First-principles data

## ZnGaInO4 (space group P2/m), nearest-neighbor H_i–V_In pair, cation-ordered structure, lowest-energy configuration for each charge state
HSEsol results
remark: not checked against measurements
lowest principal value of the elastic dipole (positive if it expands the crystal) (charge -2, Fermi level at the valence band top): -2.5 eV
middle principal value of the elastic dipole (positive if it expands the crystal) (charge -2, Fermi level at the valence band top): 0.6 eV
highest principal value of the elastic dipole (positive if it expands the crystal) (charge -2, Fermi level at the valence band top): 2.8 eV

## 4H-SiC (space group P63mc), Hg on Si's site, in its lowest form at each charge
r2SCAN results
remark: not checked against measurements
lowest principal value of the elastic dipole (positive if it expands the crystal) (charge 0): 12.6 eV
middle principal value of the elastic dipole (positive if it expands the crystal) (charge 0): 12.6 eV
highest principal value of the elastic dipole (positive if it expands the crystal) (charge 0): 21.6 eV

## wurtzite AlN, nearest-neighbor H_i–C_N pair, energetically preferred configuration in each charge state
r2SCAN results
remark: not checked against measurements
lowest principal value of the elastic dipole (positive if it expands the crystal) (charge 0): 2.8 eV
middle principal value of the elastic dipole (positive if it expands the crystal) (charge 0): 8.0 eV
highest principal value of the elastic dipole (positive if it expands the crystal) (charge 0): 8.2 eV

## beta-Si3N4, point defect Si_i, energetically preferred configuration in each charge state
DD-r²SCAN results
remark: the spin is unsure; not checked against measurements
lowest principal value of the elastic dipole (positive if it expands the crystal) (charge 0): 0.8 eV
middle principal value of the elastic dipole (positive if it expands the crystal) (charge 0): 7.6 eV
highest principal value of the elastic dipole (positive if it expands the crystal) (charge 0): 18.2 eV

## zinc blende BN, nearest-neighbor V_B–C_B pair, energetically preferred configuration in each charge state
DD-r²SCAN results
remark: not checked against measurements
lowest principal value of the elastic dipole (positive if it expands the crystal) (charge -1, Fermi level at the valence band top): -5.3 eV
middle principal value of the elastic dipole (positive if it expands the crystal) (charge -1, Fermi level at the valence band top): 3.5 eV
highest principal value of the elastic dipole (positive if it expands the crystal) (charge -1, Fermi level at the valence band top): 4.7 eV

## cubic diamond (C), nearest-neighbor V_C–Si_C pair, energetically preferred configuration in each charge state
DD-r²SCAN results
lowest principal value of the elastic dipole (positive if it expands the crystal) (charge -2, Fermi level at the valence band top): -24.8 eV
middle principal value of the elastic dipole (positive if it expands the crystal) (charge -2, Fermi level at the valence band top): 26.2 eV
highest principal value of the elastic dipole (positive if it expands the crystal) (charge -2, Fermi level at the valence band top): 26.2 eV

## quartz (SiO2) (space group P3221), point defect S_i, at the global minimum of its migration energy profile
r2SCAN results
remark: a rival form or path lies close; not checked against measurements
lowest principal value of the elastic dipole (positive if it expands the crystal) (charge 0): 2.8 eV
middle principal value of the elastic dipole (positive if it expands the crystal) (charge 0): 5.4 eV
highest principal value of the elastic dipole (positive if it expands the crystal) (charge 0): 19.8 eV

## alpha-Al2O3 (space group R-3c), interstitial Co, in its lowest form at each charge
HSE06 results
remark: the supercell may bias an open shell's anisotropy; not checked against measurements
lowest principal value of the elastic dipole (positive if it expands the crystal) (charge +1, Fermi level at the valence band top): 10.9 eV
middle principal value of the elastic dipole (positive if it expands the crystal) (charge +1, Fermi level at the valence band top): 10.9 eV
highest principal value of the elastic dipole (positive if it expands the crystal) (charge +1, Fermi level at the valence band top): 26.4 eV

## zinc blende GaAs (space group F-43m), nearest-neighbor H_i–H_i pair, energetically preferred configuration in each charge state
HSE06 results
lowest principal value of the elastic dipole (positive if it expands the crystal) (charge 0): 2.2 eV
middle principal value of the elastic dipole (positive if it expands the crystal) (charge 0): 2.8 eV
highest principal value of the elastic dipole (positive if it expands the crystal) (charge 0): 2.8 eV

## HfO2 (space group Pca21), nearest-neighbor V_O–V_O pair, energetically preferred configuration in each charge state
HSE06 results
remark: not checked against measurements
lowest principal value of the elastic dipole (positive if it expands the crystal) (charge -2, Fermi level at the valence band top): -10.1 eV
middle principal value of the elastic dipole (positive if it expands the crystal) (charge -2, Fermi level at the valence band top): 3.7 eV
highest principal value of the elastic dipole (positive if it expands the crystal) (charge -2, Fermi level at the valence band top): 5.7 eV

## Si2N2O (space group Cmc21), F on O's site next to O on N's site, in its lowest form at each charge
HSE06 results
remark: not checked against measurements
lowest principal value of the elastic dipole (positive if it expands the crystal) (charge -2, Fermi level at the valence band top): -13.2 eV
middle principal value of the elastic dipole (positive if it expands the crystal) (charge -2, Fermi level at the valence band top): 11.1 eV
highest principal value of the elastic dipole (positive if it expands the crystal) (charge -2, Fermi level at the valence band top): 20.1 eV

## cubic Y2O3 (space group Ia-3), vacancy of O next to a vacancy of O, in its lowest form at each charge
HSE06 results
remark: the supercell may bias an open shell's anisotropy; not checked against measurements
lowest principal value of the elastic dipole (positive if it expands the crystal) (charge +1, Fermi level at the valence band top): -0.7 eV
middle principal value of the elastic dipole (positive if it expands the crystal) (charge +1, Fermi level at the valence band top): 2.7 eV
highest principal value of the elastic dipole (positive if it expands the crystal) (charge +1, Fermi level at the valence band top): 2.9 eV

## wurtzite ZnO, nearest-neighbor F_O–Cu_Zn pair, energetically preferred configuration in each charge state
DD-r²SCAN results
remark: not checked against measurements
lowest principal value of the elastic dipole (positive if it expands the crystal) (charge +1, Fermi level at the valence band top): 2.4 eV
middle principal value of the elastic dipole (positive if it expands the crystal) (charge +1, Fermi level at the valence band top): 5.9 eV
highest principal value of the elastic dipole (positive if it expands the crystal) (charge +1, Fermi level at the valence band top): 7.4 eV

## bcc W, nearest-neighbor V_W–Si_W pair, at the global minimum of its migration energy profile
r2SCAN results
remark: the same calculation in PBEsol missed its lab check
lowest principal value of the elastic dipole (positive if it expands the crystal): -18.4 eV
middle principal value of the elastic dipole (positive if it expands the crystal): -16.3 eV
highest principal value of the elastic dipole (positive if it expands the crystal): -16.3 eV

## bixbyite In2O3 (space group Ia-3), point defect Si_i, at the global minimum of its migration energy profile
r2SCAN results
remark: not checked against measurements
lowest principal value of the elastic dipole (positive if it expands the crystal) (charge +4, Fermi level at the valence band top): 24.6 eV
middle principal value of the elastic dipole (positive if it expands the crystal) (charge +4, Fermi level at the valence band top): 27.5 eV
highest principal value of the elastic dipole (positive if it expands the crystal) (charge +4, Fermi level at the valence band top): 32.2 eV

## rock salt ZrN, nearest-neighbor V_N–As_N pair, at the global minimum of its migration energy profile
PBEsol results
remark: a rival form or path lies close; not checked against measurements
lowest principal value of the elastic dipole (positive if it expands the crystal): 21.4 eV
middle principal value of the elastic dipole (positive if it expands the crystal): 26.1 eV
highest principal value of the elastic dipole (positive if it expands the crystal): 26.1 eV

## alpha-GaN, nearest-neighbor Li_Ga–F_N pair, energetically preferred configuration in each charge state
HSE06 results
remark: not checked against measurements
lowest principal value of the elastic dipole (positive if it expands the crystal) (charge 0): 4.4 eV
middle principal value of the elastic dipole (positive if it expands the crystal) (charge 0): 5.4 eV
highest principal value of the elastic dipole (positive if it expands the crystal) (charge 0): 5.5 eV

## m-ZrO2, point defect Fe_Zr, energetically preferred configuration in each charge state
HSE06 results
remark: the supercell may bias an open shell's anisotropy; not checked against measurements
lowest principal value of the elastic dipole (positive if it expands the crystal) (charge -1, Fermi level at the valence band top): -6.8 eV
middle principal value of the elastic dipole (positive if it expands the crystal) (charge -1, Fermi level at the valence band top): -3.8 eV
highest principal value of the elastic dipole (positive if it expands the crystal) (charge -1, Fermi level at the valence band top): -0.3 eV

## c-Si, nearest-neighbor H_i–In_Si pair, energetically preferred configuration in each charge state
DD-r²SCAN results
lowest principal value of the elastic dipole (positive if it expands the crystal) (charge 0): 10.1 eV
middle principal value of the elastic dipole (positive if it expands the crystal) (charge 0): 11.8 eV
highest principal value of the elastic dipole (positive if it expands the crystal) (charge 0): 12.7 eV

## anatase TiO2 (space group I41/amd), Ni on Ti's site, in its lowest form at each charge
DD-r²SCAN results
remark: the supercell may bias an open shell's anisotropy; not checked against measurements
lowest principal value of the elastic dipole (positive if it expands the crystal) (charge -1, Fermi level at the valence band top): -5.4 eV
middle principal value of the elastic dipole (positive if it expands the crystal) (charge -1, Fermi level at the valence band top): 1.7 eV
highest principal value of the elastic dipole (positive if it expands the crystal) (charge -1, Fermi level at the valence band top): 1.7 eV

## MnP-type NiSi (space group Pnma), Mg on Ni's site
r2SCAN results
remark: not checked against measurements
lowest principal value of the elastic dipole (positive if it expands the crystal): 10.3 eV
middle principal value of the elastic dipole (positive if it expands the crystal): 12.3 eV
highest principal value of the elastic dipole (positive if it expands the crystal): 12.4 eV

## cubic Sc2O3, nearest-neighbor V_O–V_O pair, energetically preferred configuration in each charge state
DD-r²SCAN results
remark: the supercell may bias an open shell's anisotropy; not checked against measurements
lowest principal value of the elastic dipole (positive if it expands the crystal) (charge +1, Fermi level at the valence band top): -2.2 eV
middle principal value of the elastic dipole (positive if it expands the crystal) (charge +1, Fermi level at the valence band top): 1.3 eV
highest principal value of the elastic dipole (positive if it expands the crystal) (charge +1, Fermi level at the valence band top): 3.2 eV

## ordered Hf0.5Zr0.5O2 (space group Pc), nearest-neighbor V_Hf–F_O pair, alloy with ordered site occupancies, energetically preferred defect structure taken separately for each charge
HSE06 results
remark: not checked against measurements
lowest principal value of the elastic dipole (positive if it expands the crystal) (charge -3, Fermi level at the valence band top): 3.0 eV
middle principal value of the elastic dipole (positive if it expands the crystal) (charge -3, Fermi level at the valence band top): 13.0 eV
highest principal value of the elastic dipole (positive if it expands the crystal) (charge -3, Fermi level at the valence band top): 15.0 eV

## ZrSiO4 (space group I41/amd), La on Zr's site, in its lowest form at each charge
HSEsol results
remark: the supercell may bias an open shell's anisotropy; not checked against measurements
lowest principal value of the elastic dipole (positive if it expands the crystal) (charge 0): 22.6 eV
middle principal value of the elastic dipole (positive if it expands the crystal) (charge 0): 26.3 eV
highest principal value of the elastic dipole (positive if it expands the crystal) (charge 0): 30.6 eV

## 3C-GaP, point defect O_P, energetically preferred configuration in each charge state
HSE06 results
remark: not checked against measurements
lowest principal value of the elastic dipole (positive if it expands the crystal) (charge -1, Fermi level at the valence band top): -15.3 eV
middle principal value of the elastic dipole (positive if it expands the crystal) (charge -1, Fermi level at the valence band top): -11.0 eV
highest principal value of the elastic dipole (positive if it expands the crystal) (charge -1, Fermi level at the valence band top): 0.6 eV

## rutile SnO2 (space group P42/mnm), nearest-neighbor N_O–F_O pair, energetically preferred configuration in each charge state
r2SCAN results
remark: not checked against measurements
lowest principal value of the elastic dipole (positive if it expands the crystal) (charge 0): 0.8 eV
middle principal value of the elastic dipole (positive if it expands the crystal) (charge 0): 5.4 eV
highest principal value of the elastic dipole (positive if it expands the crystal) (charge 0): 7.8 eV

## beta-Ga2O3, point defect As_i, at the global minimum of its migration energy profile
r2SCAN results
remark: a rival form or path lies close; not checked against measurements
lowest principal value of the elastic dipole (positive if it expands the crystal) (charge +3, Fermi level at the valence band top): 21.3 eV
middle principal value of the elastic dipole (positive if it expands the crystal) (charge +3, Fermi level at the valence band top): 22.8 eV
highest principal value of the elastic dipole (positive if it expands the crystal) (charge +3, Fermi level at the valence band top): 25.6 eV

## Cu2O (space group Pn-3m), point defect N_O, energetically preferred configuration in each charge state
DD-r²SCAN results
remark: the supercell may bias an open shell's anisotropy; not checked against measurements
lowest principal value of the elastic dipole (positive if it expands the crystal) (charge 0): -2.2 eV
middle principal value of the elastic dipole (positive if it expands the crystal) (charge 0): -0.7 eV
highest principal value of the elastic dipole (positive if it expands the crystal) (charge 0): -0.5 eV

## fluorite-type CoSi2 (space group Fm-3m), nearest-neighbor V_Co–Au_Co pair, at the global minimum of its migration energy profile
RPBE results
remark: not checked against measurements
lowest principal value of the elastic dipole (positive if it expands the crystal): 5.6 eV
middle principal value of the elastic dipole (positive if it expands the crystal): 8.0 eV
highest principal value of the elastic dipole (positive if it expands the crystal): 8.8 eV